amorphous In-Ga-Zn oxide (In:Ga:Zn = 2:1:1), O atom (bonded to 4 In; 3.46 Å from the defect) at interstitial H (charge -1; as a hydroxyl; nearest metals In at 2.4 Å, Ga at 2.5 Å, In at 2.8 Å, In at 2.8 Å and In at 3.2 Å) / r2SCAN (remark: not checked against measurements; a learned potential made the glass; it may ionize in a larger cell; metals trap two of the electrons, and in HSE06 such forms are almost never as stable as charge +1; includes a lasting rearrangement of the glass; without the cell's charged background, about 0.2 eV higher per unit of positive charge; with the core hole its sign may differ) / O 1s binding energy shift without final-state effects, relative to the O average in the defect-free film: -0.16 eV / O 1s binding energy shift in the initial-state approximation, relative to the same atom without the defect: 0.06 eV
Al(CH3CH(CH2)CH3)3F* → Al(CH3CH(CH2)CH3)3* + F* on the Al-terminated RuAl(100) surface / RPBE//rev-vdW-DF2 (remark: this method puts whole depositions too far uphill) / surface reaction energy ΔE, each adsorbate in its own cell: 0.53 eV
(111) face of bare iridium, ordered monolayer of the carboxylic acid C5H10O2 (R-COOH → RCOO* + ½ H2, R = butyl), molecules packed at 4.49 per nm², 2 to a cell / r²SCAN+rVV10 on rev-vdW-DF2 geometries (remark: not checked against measurements; a thicker slab probably binds a little more strongly) / grafting energy per molecule from the vapour onto the ungrafted surface (favourable when negative): -1.22 eV
Os2Al3 (I4/mmm), suspended (001)-oriented film, 0.71 nm in thickness,, slab of 5 atomic layers cleaved to leave Al 1.26 Å above the underlying Os plane on each face / PBEsol on rescaled r²SCAN geometries (remark: this method missed its lab check on elements' work functions) / work function Φ: 3.38 eV
Mg_3/β-Si3N4(0001) (bare surface), lowest-energy 3D or upright configuration / r²SCAN+rVV10 (remark: an atom lies within the surface; the surface is metastable, as it has a lower form) / smallest Mg-Mg separation within the cluster: 3.11 Å / shortest adsorbate–N(surface) distance: 1.97 Å / cluster net charge from Bader analysis: 4.78 e / sum of the Hirshfeld spin moments of the cluster atoms: 0.0 μ_B / adhesion energy relative to the free cluster frozen in its supported geometry (positive = bound): 8.91 eV
Si (silicon) (Fd-3m), interstitial Au at the full screw dislocation core, Burgers vector 1/2⟨110⟩, line along ⟨110⟩, core structure: glide set, reconstructed with a double period, one defect per 15.4 Å of line / dielectric-dependent r²SCAN hybrid on r²SCAN geometries (remark: the same calculation in r2SCAN missed its lab check) / defect–dislocation binding energy for q = +1, positive for attraction: 2.13 eV
bixbyite indium oxide, B at the In position, 1×10²⁰ cm⁻³ of B_In defects with charge +2, C2 host site, relaxed off-site configuration, phonon scattering by free carriers ignored / HSE06 (partly with r²SCAN force constants) + T-matrix and Boltzmann transport (remark: the same calculation in r2SCAN missed its lab check on dopants that give free carriers; the defect's scattering is probably a little low) / lattice thermal conductivity at room temperature with defect scattering from force-constant changes only: 9.17 W/m-K
monoclinic hafnium oxide, La at the Hf position adjacent to In at the Hf position, charge -1, spin 1/2, about C1 symmetry, nucleus: Hf with 7 O at 2.01 to 2.34 Å, 2.17 Å from the atom with the most spin / HSE06 (remark: this charge is never the stable one; the isotropic part lacks core polarization) / isotropic hyperfine coupling constant of ¹⁷⁷Hf: -25.5 MHz / axial part (A∥ − A_iso)/2 of the ¹⁷⁷Hf hyperfine tensor: -0.82 MHz
InF3 (01-12), ligand transfer F* + HI → I* + HF, which hands I to a top In atom (originally bonded to 6 F), periodic surface cell, 1.17 nm² in area / r²SCAN+rVV10 / QTAIM charge of the reacting In atom in the transition state: 2.16 e / QTAIM charge of the reacting F atom in the transition state: -0.75 e / QTAIM charge of the reacting H atom in the transition state: 0.13 e / QTAIM charge of the reacting I atom in the transition state: 0.01 e
hydrolysis of the Ge–Si bond in the SiGe cluster model GeH2(SiH3)-SiH3 by H2O in aqueous solution, direct mechanism in pure water, no adduct, 6 extra explicit H2O / r²SCAN-D4/SMD//B3LYP-D4 (remark: this method missed its lab check; the change with temperature is unreliable; rough, as its top isn't a saddle; ωB97M-V's barriers for Ge and SiGe are far above those from measured etch rates) / log10 of the Eyring rate constant per bond (s⁻¹) in pure water at 80 °C: -16.1 / log10 of the Eyring rate constant per bond (s⁻¹) in pure water at 160 °C: -12.3
4H-silicon carbide, Ge at the Si position adjacent to B at the Si position, 4H polytype, charge 0, spin 1/2, on the hexagonal site of Si and the hexagonal site of Si, about C1 symmetry, nucleus: C with 3 Si at 1.86 Å, with the most spin / HSE06 / A(¹³C) principal value (smallest in magnitude): 29.2 MHz / ¹³C hyperfine tensor eigenvalue with the second-largest absolute value: 29.2 MHz / A(¹³C) principal value (largest in magnitude): 187 MHz / part of the ¹³C hyperfine constant a_iso due to core-electron spin polarization: -60.1 MHz
gaseous PtO3, name: platinum trioxide / G0W0@ωB97X-D3(BJ)//ωB97X-D3(BJ) (remark: not checked against measurements) / binding energy of occupied level 13, counted from the highest, with levels of like energy grouped: 18.0 eV / binding energy of occupied level 14, counted from the highest, with levels of like energy grouped: 29.7 eV / binding energy of occupied level 15, counted from the highest, with levels of like energy grouped: 30.8 eV / binding energy of occupied level 16, counted from the highest, with levels of like energy grouped: 31.5 eV
Ir substituting for one Si atom in the first atomic plane of the Si-terminated (021) surface of TiSi2 in the C49 structure, axes labelled so that a < c < b / BEEF-vdW on rescaled rev-vdW-DF2 geometries (remark: the same calculation in rev-vdW-DF2 missed its lab check on pure metals; the real surface would probably be partly covered by its own adatoms) / ΔE_sub (Ir from Ir(s), Si to Si(s)): 0.59 eV / E_segr from a like site at 5.4 Å depth to this site (negative if exothermic): -0.34 eV
(101) surface of α-cristobalite SiO2 with 4.9 Q³ silanols per nm², reaction O-SiH(NMe2)2* + OH → O-SiH(NMe2)(NMeCH2)* + H2O (hydrogen abstraction by a radical; following O-H* + SiH(NMe2)3 → O-SiH(NMe2)2* + HNMe2; the grafted Si is bonded to one O of the surface), simulation box cross-sectional area: 1.63 nm2 / HSE06-D3(BJ)//r²SCAN+rVV10 with a CCSD(T) cluster correction (remark: not checked against measurements; no saddle was found; the barrier from the intact adsorbed state is unknown) / largest energy rise from any state to any later state along the reaction coordinate, including product desorption: 0.70 eV
a-InZnO (In:Zn = 1:2), O atom (neighbours Zn at 1.97 Å (which has 4 O), Zn at 2.04 Å (4 O), Zn at 2.04 Å (4 O), In at 2.26 Å (5 O); 2.97 Å from the defect) at an O vacancy with one H 2.4 Å away (charge 0; as H on metal; the missing O was bonded to 2 In and 1 Zn; the metals nearest to the vacant site are In at 1.8 Å, Zn at 1.8 Å, In at 2.4 Å, In at 3.1 Å and Zn at 3.7 Å) / r2SCAN (remark: a learned potential made the glass; this form is never the stable one in HSE06) / s contribution to the local spin moment in the PAW sphere: 0.005 electrons / atomic p spin population (PAW sphere): 0.075 electrons
fluorine-doped anatase TiO2 (I41/amd), 1.56% O-site substitution, 9.1×10²⁰ cm⁻³, neutral dopants arranged periodically, fixed undoped r2SCAN cell, without spin-orbit interaction / r2SCAN (remark: the same calculation in HSE06 missed its lab check) / computed change in Eg with doping (host-like valence edge to host-like conduction edge): 0.075 eV
amorphous InGaZnO4 (cooled at 3 K/ps), 16 O atoms (those within 4 Å of the defect) at an O vacancy holding one H (charge -1; as H on metal; the missing O was bonded to 2 Ga and 2 Zn; nearest metals Ga at 1.6 Å, Zn at 1.7 Å, Zn at 2.0 Å, Ga at 2.5 Å and Zn at 3.4 Å) / r2SCAN (remark: not checked against measurements; a learned potential made the glass; it may ionize in a larger cell; metals trap two of the electrons, and in HSE06 such forms are almost never as stable as charge +1; without the cell's charged background, about 0.2 eV higher per unit of positive charge) / average O 1s XPS binding-energy shift (initial-state approximation, referenced to the same atoms without the defect): -0.08 eV
reaction Ni(tmeda)Cl2* → Ni(CH3N(CH2)CH2CH2N(CH3)CH3)Cl2* + H* on Al/Ni-terminated NiAl(110) precovered with 3.0 CH3CH(CH2)CH3 per nm², 1.64 nm² cell, tmeda: tetramethylethylenediamine / harmonic transition-state theory on optB88-vdW//rev-vdW-DF2 (remark: the same calculation in rev-vdW-DF2 missed its lab check on clean surfaces' barriers; the barrier may be far too high, as the path may not begin at the reactant's lowest pose; the barrier may be too low, as DFT didn't follow the whole path; may be too fast, as any rise to the separated fragments isn't counted) / 200 °C forward rate constant, log10(k/s⁻¹): -7.5 / 300 °C forward rate constant, log10(k/s⁻¹): -4.1 / 400 °C forward rate constant, log10(k/s⁻¹): -1.8 / log10 γ (reaction probability per gas-phase collision with the surface, no blocking by the layer, 300 °C): -7.4
SrTiO3–LaScO3 perovskite superlattice with (001) orientation, 1+1 cation planes per period, relaxed, P1c1, axes of the pseudocubic cell with a ≤ b / PBEsol on r²SCAN+rVV10 geometries (remark: not checked against measurements) / mean Born effective charge Z*aa of Sr: 2.52 e / average Sr Born charge Z* parallel to b: 2.52 e / average Born effective charge of Sr along the c axis: 2.84 e / mean Born effective charge Z*aa of La: 4.28 e / average La Born charge Z* parallel to b: 4.28 e / average Born effective charge of La along the c axis: 3.86 e
*N2O → *NO + *N on C6H6*-precovered Mo(110), 1.7 C6H6* nm⁻², slab area 1.75 × 10⁻¹⁴ cm² per cell / RPBE//rev-vdW-DF2 (remark: not checked against measurements; an adsorbed state may be short-lived; it may split as it lands) / surface reaction energy ΔE, each adsorbate in its own cell: -2.10 eV
metal-ferroelectric-metal stack of (001)-oriented P4mm PbZr0.5Ti0.5O3 and Rh(001) electrodes at zero bias, 17 cation planes, PbO-terminated, ordered alloy, fcc Rh strained to the film, single domain / RPBE on r²SCAN+rVV10 geometries (remark: the same calculation in r2SCAN+rVV10 missed its lab check; the electrode is strained by up to 6.0%; an interface reacted; includes any change in the interface's bonding) / change in electron Schottky barrier height on polarization reversal (P away from minus toward the electrode): -0.01 eV
Al_Si near the interface of SiO2 with the polar (0001) and (000-1) faces of 4H-SiC, 0.6 Å into the 4H-SiC from interface 1, the Si face, (0001), of 4H-SiC against SiO2, at a site bonded to 3 C + 1 O, Fermi level at the VBM of 4H-SiC, against fcc Al and Si / HSE06 (remark: one site in one model; a hybrid's energy for a metal is a doubtful reference; not checked against measurements) / defect formation energy E_f for q = 0: 1.77 eV / defect formation energy E_f for q = -1: 2.05 eV
the reaction Ru(cymene)(chd)* → Ru(cyclo[CH2CHCHCHCHCH])(cymene)* + H* on Ru(10-15) precovered with 5.9 NH per nm², 1.69 nm² cell, chd: 1,3-cyclohexadiene, cymene: p-cymene / harmonic transition-state theory on RPBE//rev-vdW-DF2 (remark: the layer rearranges into a higher form than its reference, and a lower one may exist; an adsorbate's ring lies on the surface, and has nearly left its metal; an adsorbed state may be short-lived; the search may have missed a lower arrangement of the layer; may be too fast, as any rise to the separated fragments isn't counted; the reactant is unbound in this method, so this means little) / 200 °C forward rate constant, log10(k/s⁻¹): 10.4 / 300 °C forward rate constant, log10(k/s⁻¹): 10.9 / 400 °C forward rate constant, log10(k/s⁻¹): 11.3
ZnO(10-10) (wurtzite), hydroxylated, with 3.0 terminal OH/nm², 3.0 bridging OH/nm² and 3.0 H2O/nm², surface O atom (bonded to H and Zn, and to Ti of the adsorbate; accepting an H bond from O; 0.1 Å above the adsorbate-free surface's top heavy atom) beside the adsorbed product of the step O-H* + TiCl4 → O-TiCl3* + HCl, θ = 0.75 nm⁻² / HSE06 ΔSCF on r²SCAN+rVV10 geometries (remark: its lab check passed, but had no case like this; the product may have lower forms) / BE(O 1s) relative to E_vac of the surface prior to adsorption (single-line experimental calibration): 536.46 eV / EB(O 1s) − EB(substrate O 1s): 1.51 eV